Computed values

| Crystal | Space group | Case | Theory | Remark | Result |
|---|---|---|---|---|---|
| GaAl5O9 | C2/m | - | r²SCAN | - | formation energy -3.09 eV per atom |
| trigonal SnRh3Li2 | P-3m1 | - | r2SCAN+rVV10 | - | shear modulus 58 GPa; Young's modulus 153 GPa |
| tetragonal CaNaCs2H5(310) surface | I4mm | - | r2SCAN+rVV10 | - | surface energy 0.33 J/m² |
| tetragonal Al2ZnRu3Ti6(101) surface | I4/mmm | - | r²SCAN | - | surface energy 1.94 J/m² |
| monoclinic Sn4NiLiNa3O12(001) surface | P2/m | on: anion | r²SCAN | - | adsorption energy of H on an anion -1.21 eV |
| rhombohedral Ir8As8Te3Se5(10-11) surface | R3 | - | r2SCAN+rVV10 | may be polar | surface energy 1.81 J/m² |
| orthorhombic GaVGe(010) surface | Fdd2 | - | r²SCAN | - | surface energy 1.57 J/m² |
| Sr2MgOsSi2 | P4/nmm | - | r²SCAN | - | shear modulus 39 GPa; Young's modulus 94 GPa |